r²SCAN run on Au4Bi4SiSn (Pm), ε_biax = +0.75% in the (001) plane (remark: without LO-TO splitting) finished: highest-frequency Γ mode without LO–TO splitting = 307 cm-1
HSE run on Au2In2S3Se (Cm) (remark: without LO-TO splitting) finished: highest-frequency Γ mode without LO–TO splitting = 342 cm-1
r²SCAN run on Mg2Pb3 (R-3m), shear strain of +3.6% between the [0001] and [11-20] directions (remark: without LO-TO splitting) finished: highest-frequency Γ mode without LO–TO splitting = 206 cm-1
MACE-MPA-0 (machine-learned potential) run on LaRhBiO6 (P312) (remark: without LO-TO splitting) finished: highest-frequency Γ mode without LO–TO splitting = 571 cm-1
r²SCAN run on Sr2Bi2Se7 (Imma) (remark: without LO-TO splitting) finished: highest-frequency Γ mode without LO–TO splitting = 179 cm-1
HSE run on Ga3N2Sb (Cmc21) (remark: without LO-TO splitting) finished: highest-frequency Γ mode without LO–TO splitting = 594 cm-1
PET-OMat-S (machine-learned potential) run on PtTaZn2 (P4mm) (remark: without LO-TO splitting) finished: highest-frequency Γ mode without LO–TO splitting = 196 cm-1
PET-OMat-S+D3(BJ) (machine-learned potential) run on As2Ga3N (I-4m2) (remark: without LO-TO splitting) finished: highest-frequency Γ mode without LO–TO splitting = 440 cm-1
r²SCAN run on S2SeTeZn4 (R3m) (remark: without LO-TO splitting) finished: highest-frequency Γ mode without LO–TO splitting = 331 cm-1
PET-OMAD-S (machine-learned potential) run on Sr2IrH5 (I4mm) (remark: without LO-TO splitting) finished: highest-frequency Γ mode without LO–TO splitting = 1938 cm-1
PET-MAD-S 1.6 (machine-learned potential) run on Pd3Ti2Zn6Zr (Imm2) (remark: without LO-TO splitting) finished: highest-frequency Γ mode without LO–TO splitting = 256 cm-1
r²SCAN run on Bi2ZrO5 (Cmc21) (remark: without LO-TO splitting) finished: highest-frequency Γ mode without LO–TO splitting = 802 cm-1
vdW-DF2 run on Zn2PdNi (P4/mmm) (remark: without LO-TO splitting) finished: highest-frequency Γ mode without LO–TO splitting = 195 cm-1
MACE-MPA-0 (machine-learned potential) run on Nb5S6Ta (P-31m), ε_biax = +3% in the (0001) plane (remark: without LO-TO splitting) finished: highest-frequency Γ mode without LO–TO splitting = 361 cm-1
GGA-PBEsol run on CdNaRbTe2 (I-4m2) (remark: without LO-TO splitting) finished: highest-frequency Γ mode without LO–TO splitting = 216 cm-1
MACE-MPA-0 (machine-learned potential) run on AgGaGeO4 (I-4) (remark: without LO-TO splitting) finished: highest-frequency Γ mode without LO–TO splitting = 770 cm-1
r²SCAN run on Ga3InP2Sb2 (P3m1) (remark: without LO-TO splitting) finished: highest-frequency Γ mode without LO–TO splitting = 350 cm-1
BEEF-vdW run on GaInTe4Zn (I-4) (remark: without LO-TO splitting) finished: highest-frequency Γ mode without LO–TO splitting = 198 cm-1
optB88-vdW run on BCl2F (Cmcm) (remark: without LO-TO splitting) finished: highest-frequency Γ mode without LO–TO splitting = 1186 cm-1
GGA-PBEsol run on AsBi3Nb2Ta2 (Pmm2) (remark: without LO-TO splitting) finished: highest-frequency Γ mode without LO–TO splitting = 230 cm-1
r²SCAN+D3(BJ) run on beryllium sulfide (BeS) (P-3m1), ε_biax = -1% in the (0001) plane (remark: without LO-TO splitting) finished: highest-frequency Γ mode without LO–TO splitting = 621 cm-1
HSE06+D3 run on CdI2-type VI2 (P-3m1), +3% uniaxial strain along [1-100], other dimensions held (remark: without LO-TO splitting) finished: highest-frequency Γ mode without LO–TO splitting = 207 cm-1
GGA-PBEsol run on Al2Ti (Cmmm), ε_biax = -2% in the (100) plane (remark: without LO-TO splitting) finished: highest-frequency Γ mode without LO–TO splitting = 379 cm-1
PET-OMat-S (machine-learned potential) run on Pb3As4 (P-43m) (remark: without LO-TO splitting) finished: highest-frequency Γ mode without LO–TO splitting = 177 cm-1